Calculated properties

formula & functional & adatom–Ag bond length (shortest) at the most stable site [Å] & Δz from the clean surface's topmost atom, at the most stable binding site [Å] & net atomic charge from Bader analysis at the most stable site [e] & adatom local spin magnetic moment, magnitude, by Hirshfeld analysis at the energetically most favorable site [Bohr magnetons] & hcp−fcc hollow-site energy difference [eV] \\
\hline
adsorbed Au monomer on compressively strained Ag(111) (1.5%, biaxial) & r2SCAN+rVV10 & 2.69 & 2.09 & -0.30 & 0.00 & 0.009 \\